Simulation summary

compound, case, method, remark, initial-state O 1s core-level binding energy shift relative to the O average in the defect-free film [eV], "ΔEB(O 1s, initial state) with respect to the same site in the defect-free cell [eV]"
amorphous InGaZnO4, "O atom (bonded to 2 In, 1 Ga and 1 Zn; to 3 In and 1 Zn without the defect; 3.08 Å from the defect) at interstitial H (charge -1; as a hydroxyl; nearest metals Zn at 2.4 Å, Ga at 2.7 Å, In at 2.8 Å, In at 2.9 Å and Zn at 3.3 Å)", r²SCAN, "not checked against measurements; a learned potential made the glass; metals trap two of the electrons, and in HSE06 such forms are almost never as stable as charge +1; includes a lasting rearrangement of the glass; without the cell's charged background, about 0.2 eV higher per unit of positive charge; with the core hole its sign may differ", -0.60, -0.41